We ran r2SCAN on an interstitial N atom (Nᵢ) in magnesium oxide (MgO) in Fm-3m (remark: the guest may have taken a host atom's site) and found that its d_min(N–Mg), q = -3 is 1.96 Å.